Computed values

Task: estimate the r2SCAN+U+rVV10, with faces that a learned potential relaxed and DFT didn't result for cubic silver molybdate.
Answer: formation energy of a 5 nm particle, from slabs that a learned potential relaxed and DFT didn't -1.148 eV per atom

Task: estimate the r2SCAN meta-GGA result for Ca3Ge2 (space group R-3).
Answer: volume 27.9 Å³ per atom

Task: estimate the r2SCAN meta-GGA result for Sc4CuAu3 (space group Im-3m).
Answer: magnetic moment 0.00 μB per atom

Task: estimate the r2SCAN+rVV10 result for CdI2-type iridium ditelluride.
Answer: formation energy -0.31 eV per atom

Task: estimate the r2SCAN meta-GGA result for SrB2C2 (space group I4/mcm).
Answer: shear modulus 98 GPa and Young's modulus 237 GPa

Task: estimate the r2SCAN meta-GGA result for the (0001) surface of Li$_3$Ti$_3$V$_5$Co$_8$Si$_8$ (space group R3m) (no spin).
Answer: surface energy 2.05 J/m²

Q: What does r2SCAN+rVV10 give for Sr$_2$Pb$_6$La$_4$V$_5$S$_{22}$ (space group P$\bar{1}$) (orbitals: La Pb S Sr V)?
A: The calculated excess of a free layer's least direct gap over its band gap is 0.04 eV, the depth of a free layer's highest filled level below the vacuum's is 4.59 eV, the step in the vacuum level across a free layer is 0.00 eV, the calculated excess of a free layer's band gap over the crystal's is 0.00 eV and the net moment of a free layer is 0 μB per nm².

Q: What does r2SCAN meta-GGA give for LiZr2Ge2PS (space group P4/nmm)?
A: The bulk modulus is 109 GPa.

Q: What does r2SCAN+rVV10 give for the (100) surface of SrAg2SiS4 (space group I222)?
A: The surface energy is 0.47 J/m².

Task: estimate the HSE06 hybrid DFT result for magnesium acetylide (MgC$_2$) (space group P4$_2$/mnm).
Answer: calculated band gap 3.73 eV

Task: estimate the HSE06 hybrid DFT result for the lanthanum bismuth niobium oxide La$_{12}$BiNb$_3$O$_{28}$ (space group Pm).
Answer: magnetic moment 0.00 μB per atom

Task: estimate the r2SCAN meta-GGA result for the (210) surface of Sr$_2$TiGeO$_6$ (space group Fm$\bar{3}$m).
Answer: surface energy 1.22 J/m²